Computed values

crystal & symmetry & case & functional & remark & result \\
\hline
monoclinic HfO2 & P21/c & Pb on Hf's site, charge +1, spin 1/2, about C1 symmetry, nucleus: Hf with 7 O at 2.04 to 2.22 Å, 2.17 Å from the atom with the most spin & DFT-HSE06 & the isotropic part lacks core polarization & isotropic component of the ¹⁷⁷Hf hyperfine tensor -16.1 MHz; ¹⁷⁷Hf dipolar HFC A$_{dip}$ (A∥ = A$_{iso}$ + 2A_dip) -0.71 MHz \\
amorphous In-Zn oxide (In:Zn = 2:1) & - & O atom (bonded to 4 In; 2.98 Å from the defect) at an O vacancy (charge 0; the missing O was bonded to 3 In; nearest metals In at 1.7 Å, In at 2.3 Å, In at 2.5 Å, In at 3.0 Å and In at 3.2 Å) & DFT-r2SCAN & not checked against measurements; a learned potential made the glass; the structure isn't a minimum in HSE06; with the core hole its sign may differ & O 1s binding energy shift in the initial-state approximation, relative to the O mean in the pristine film 0.12 eV; defect-induced initial-state shift in the O 1s binding energy of the same atom -0.02 eV \\
β-Si3N4(0001) with 6.0 Si-H and 6.0 NH per nm² & - & etch step (*N)2(*NH)SiH + HF(g) + H2O(g) → (*N)(*NH)SiHF + *NH + H2O(g) (HF breaking the Si-N back bond (to *N), with H2O as the proton's relay), 1.50 nm² cell & transition-state theory on HSE06-D3(BJ)//r2SCAN+rVV10 & r2SCAN+rVV10 missed its lab check on barriers & base-10 logarithm of the first-order rate constant in s⁻¹ for reaction of the adsorbed reactant at 25 °C -5.3; base-10 logarithm of the first-order rate constant in s⁻¹ for reaction of the adsorbed reactant at 250 °C 2.3; base-10 logarithm of the first-order rate constant in s⁻¹ for reaction of the adsorbed reactant at 600 °C 6.4 \\
hydroxylated α-Al$_2$O$_3$(0001) surface with 15.3 bridging OH groups per nm² & - & band of the bend of OH bonded to two Al (the 3rd highest in wavenumber of 4 such; one mode per cell) at the reacting site after the step O-SiMe3* + AlMe3 → O-AlMe2* + SiMe4 (earlier: SiMe3(NMe2) binds at O-H and loses NMe2 as HNMe2), A$_{cell}$ = 1.4 nm² & rev-vdW-DF2 & not checked against measurements; the product may have lower forms; less sure, as it couples to atoms that were held & infrared intensity per cell for polarization perpendicular to the surface 7.1 km/mol \\
aniline/Cu(110) (clean surface) & - & adsorbed without dissociation, 0.93/nm² & r2SCAN+rVV10 & - & net atoms-in-molecules (Bader) charge on the adsorbate -0.05 e; adsorption-induced work function change -1.19 eV \\
bare Au(111) & - & band of the symmetric C-H stretch of CH3 bonded to N (2 modes per cell) at the reacting site after the step SiMe3(NMe2) → SiMe3* + NMe2*, 1.2 nm² cell & DFT-PBEsol & such values missed their lab check in r2SCAN+rVV10; the real surface's full reconstruction is left out; the product may have lower forms & intensity-weighted mean harmonic frequency 2828 cm⁻¹ \\
N$_2$O on the hfac-covered Ir(111) surface (1.9 hfac nm⁻²) & - & 1.61 nm² cell, hfac: hexafluoroacetylacetonate & rev-vdW-DF2 & this method missed its lab check on clean surfaces & adsorption energy E$_{ads}$ (negative = bound) -0.44 eV \\
SiO$_2$ on 4H-SiC(0001) and (000-1) (model 4) & - & C atom (bonded to 1 C at 1.61 Å and 3 Si at 1.89 to 1.94 Å; 1.3 Å from the defect's centre; 1.2 Å into the 4H-SiC from the interface at the Si face (0001) of 4H-SiC) at a regular C-C bond with added 2 H (charge 0; 0.6 Å into the 4H-SiC from the interface at the Si face (0001) of 4H-SiC) in a stack & PBEsol ΔSCF on HSE06 geometries & atoms' shifts narrowly missed their lab check; one small model of the interface; the named bond stays whole, and another breaks & C 1s core-level shift relative to the mean binding energy inside defect-free 4H-SiC 0.68 eV; initial-state C 1s CLS vs. the mean line of the defect-free 4H-SiC interior 0.50 eV; final-state shift ΔE$_{final}$(C 1s) vs. the mean line inside defect-free 4H-SiC 0.18 eV \\
an O vacancy near the interface of orthorhombic HfO2(100) on amorphous SiO2 & - & 3.0 Å into the orthorhombic HfO2 from interface 2, at a site bonded to 4 Hf & DFT-r2SCAN & one site in one model; the defect moves or rebonds away from this site; a nearby site is lower; a lower state of another sort isn't counted; the same calculation in HSE06 missed its lab check & U_eff = E(q+1) + E(q−1) − 2E(q) at q = +1 0.12 eV \\
a-InGaZnO (In:Ga:Zn = 3:2:1) & - & O atom (bonded to 1 In, 1 Ga and 1 Zn; 2.57 Å from the defect) at an O vacancy (charge 0; the missing O was bonded to 1 In, 1 Ga and 1 Zn; nearest metals In at 1.8 Å, Ga at 2.5 Å, Zn at 2.6 Å, Zn at 2.7 Å and In at 3.3 Å) & DFT-r2SCAN & not checked against measurements; a learned potential made the glass; it may ionize in a larger cell; with the core hole its sign may differ & O 1s binding energy shift in the initial-state approximation, relative to the O mean in the pristine film 0.38 eV; defect-induced initial-state shift in the O 1s binding energy of the same atom 0.38 eV \\
a-InGaZnO$_4$ at a surface coverage of 6.9 OH/nm² & - & reaction O-H* + SiHCl3 → O-SiHCl2* + HCl (first ligand exchange), lateral cell size 1.16 nm² & HSE06-D3(BJ)//r2SCAN+rVV10 & r2SCAN+rVV10 missed its lab check on barriers; a higher saddle may lie on the way; one patch of a glass that a learned potential made; other bonds change too & E$_a$ (from the adsorbed state) 0.93 eV; overall kinetic barrier (largest E$_{later}$ − E$_{earlier}$ over all pairs of states, counting desorption) 0.93 eV \\
oxygen vacancy near the a-La$_2$O$_3$/a-SiO$_2$ interface & - & at a depth of 4.9 Å in amorphous La$_2$O$_3$ from interface 1, 4-fold coordinated by La & DFT-r2SCAN & one site in one model; includes a wider rearrangement of the stack; the carrier is trapped on other atoms nearby; not converged with the cell's size; the same calculation in HSE06 missed its lab check & U_eff = E(q+1) + E(q−1) − 2E(q) at q = 0 0.34 eV \\
bare NiSi(010), in the setting Pnma, whose b is the shortest axis & - & I atom (bonded to 2 Ni of the surface) of reacted HfI4 (split into HfI2 (on Ni and Si), I (on Ni) and I (on Si)), coverage 0.89 per nm² & PBEsol ΔSCF on r2SCAN+rVV10 geometries & its lab check passed, but had no case like this; the thin slab distorts; the surface is metastable, as it has a lower form; other products may be lower & I 3d5/2 core-level binding energy relative to E$_F$ (calibrated against one experimental peak) 619.01 eV \\
aqueous-phase scission of the zirconium–oxygen bond in Zr(OH)$_3$-OZr(OH)$_3$ (a molecular model for ZrO$_2$) by H$_2$SO$_4$ & - & 3 extra explicit H2O, [preassociated etchant] = 1 M, via initial coordination of the entering group to the metal & ωB97M-V/C-PCM//B3LYP-D4 & this method missed its lab check; includes the metal's uptake of water; the metal may hold too few waters; forms with a further bridge, which can be much lower, were left out & relative Gibbs energy of TS4 (Zr-O bond breaking, 25 °C, separated reactants set to zero) -139.9 kJ mol⁻¹; G(product complex) − G(separated reactants) at 25 °C -149.3 kJ mol⁻¹ \\
α-cristobalite SiO2(101) with 4.9 single silanols per nm² & - & band of the bend of OH bonded to Si (the highest in wavenumber of 3 such; one mode per cell) at the reacting site after the step Hf-O-H* + ZnEt2 → Hf-O-ZnEt* + C2H6 (earlier: HfCl4 binds at O-H and loses Cl as HCl, then H2O replaces the grafted group's Cl with OH, releasing HCl (three times)), 1.6 nm² cell & r2SCAN+rVV10 & the product may have lower forms & band composition (share of the assigned motion) 80 % \\
clean monoclinic ZrO$_2$($\bar{1}$11) & - & ordered monolayer of the thiol C12H23F3S (R-SH → RS* + H*, R = 12,12,12-trifluorododecyl, H* on a surface anion), molecules packed at 2.25 per nm², 1 to a cell & r2SCAN+rVV10 on rev-vdW-DF2 geometries & not checked against measurements & energy of reaction per attached molecule starting from the unfunctionalised substrate and the gas (negative if downhill) -2.66 eV \\
InSb (F-43m) with Tl on 3.12% of the In sites (4.5×10²⁰ cm⁻³) & - & periodic array of neutral dopants, at the undoped r2SCAN+rVV10 lattice, no spin-orbit coupling & TASK on r2SCAN geometries & not checked against measurements & shift of the valence band maximum on doping, referenced to the host atomic cores 0.014 eV; spectral weight retained by the valence band edge 100 %; fraction of the valence band edge state on thallium 0.7 %; change in CBM energy due to doping, with the host atom cores as reference -0.062 eV; Bloch spectral weight of the CB edge 97 %; Tl share of the CB edge 3.7 % \\
uncharged aqueous species [Ru(C$_2$H$_3$O$_2$)(OH)$_3$(H$_2$O)$_2$] & - & octahedral, triplet, ligand bound by 1 carboxyl O; ligand, in any protonation state: acetate & B3LYP-D4/C-PCM with 12 explicit outer waters & - & mean length of the Ru–O bonds to the ligand's carboxyl donors 2.065 angstrom; average Ru–OH bond length 1.929 angstrom; d$_{avg}$(Ru–OH₂) 2.106 angstrom; number of H-bonds donated by the solute to the outer waters 5; number of solute–outer water hydrogen bonds with the solute as acceptor 6 \\
Ti diffusion along the Σ3 (110) twist grain boundary in bcc Mo & - & - & DFT-r2SCAN & this method missed its lab check & energy of Ti in the substitutional position above its ground-state configuration there 0.00 eV; energy of the Ti_Mo–v_Mo pair above the most favourable Ti configuration there 2.68 eV \\
VAl3 & I4/mmm & D022 structure, in tension along [110], other stresses relaxed & RPBE & not checked against measurements & critical engineering strain ε$_c$ at peak tensile stress 17.5 % \\
the reaction SiF3CH3* → SiF2CH3* + F* on Si-terminated HfSi(210) (axes b < c < a) & - & - & harmonic transition-state theory on rev-vdW-DF2 & this method missed its lab check on barriers; DFT didn't follow the whole path & lg(k$_{fwd}$/s⁻¹) at 200 °C 8.4; lg(k$_{fwd}$/s⁻¹) at 300 °C 9.1; lg(k$_{fwd}$/s⁻¹) at 400 °C 9.6; base-10 logarithm of the per-site reverse rate constant in s⁻¹ at 300 °C and unit coverages 4.0; log10 of the reaction probability per incident gas molecule at 300 °C -2.3 \\
Zn vacancy near the interface of amorphous Al2O3 on ZnO(11-20) & - & depth in ZnO = 2.3 Å, relative to interface 1 & HISS & one site in one model; the same calculation in HSE06 missed its lab check & defect transition level (+1/-1) above E$_V$ of ZnO 1.74 eV; defect transition level (-1/-2) above E$_V$ of ZnO 1.70 eV \\
amorphous gallium zinc oxide with an atomic Ga:Zn ratio of 2:1 & - & O atom (bonded to 3 Ga; 3.32 Å from the defect) at an O vacancy holding one H (charge +1; as H on metal; the missing O was bonded to 2 Ga and 2 Zn; nearest metals Ga at 2.2 Å, Zn at 2.4 Å, Ga at 2.4 Å, Zn at 2.6 Å and Ga at 3.5 Å) & LAK on r2SCAN geometries & such values missed their lab check; a learned potential made the glass & oxygen-17 quadrupolar coupling C_Q 5.26 MHz \\
elementary step H$_2$O(ads) + F(ads) → HF(ads) + OH(ads) on θ-CuAl$_2$(101) (Al/Cu termination) & - & - & r2SCAN+rVV10//rev-vdW-DF2 & not checked against measurements & Δ$_r$E for separately adsorbed species 0.72 eV \\